Computed values

- O-vacancy complex with 2 N in place of 2 neighboring O, near the interface between amorphous SiO2 and the amorphous InGaZnO4 beneath it, 0.8 Å into the amorphous InGaZnO4 from interface 1: HSE06 (remark: one site in one model; this method missed its lab check) isotropic N-14 hyperfine coupling constant of the atom with the largest spin density, charge state +3 29.0 MHz
- O-deficient site (V_O) with added N close to the a-Al2O3/a-InGaZn4O7 interface, 2.2 Å into the amorphous InGaZn4O7 from interface 1: HSE06 (remark: one site in one model; this method missed its lab check) isotropic N-14 hyperfine coupling constant of the atom with the largest spin density, charge state 0 25.9 MHz
- single oxygen vacancy with an added NH unit near the amorphous Al2O3/amorphous InGaZnO4 heterointerface, 5.1 Å into the amorphous Al2O3 from interface 1: HSE06 (remark: one site in one model; the passivant doesn't stay bonded at the defect; this method missed its lab check) isotropic N-14 hyperfine coupling constant of the atom with the largest spin density, charge state +1 22.8 MHz
- an O vacancy with added N near the interface of amorphous Al2O3 on amorphous InGa3Zn2O8, 1.2 Å into the amorphous Al2O3 from interface 1: HSE06 (remark: one site in one model; this method missed its lab check) isotropic N-14 hyperfine coupling constant of the atom with the largest spin density, charge state +3 31.0 MHz
- vacant O site with nitrogen introduced, located close to where amorphous Al2O3 meets the (001) face of bixbyite In2O3, 5.2 Å into the amorphous Al2O3 from interface 1: HSE06 (remark: one site in one model; this method missed its lab check) isotropic N-14 hyperfine coupling constant of the atom with the largest spin density, charge state +3 30.0 MHz
- O vacancy with added N near the interface of SiO2 on Si3N4, 0.2 Å into the amorphous Si3N4 from interface 1: HSE06 (remark: one site in one model; this method missed its lab check) isotropic N-14 hyperfine coupling constant of the atom with the largest spin density, charge state 0 24.4 MHz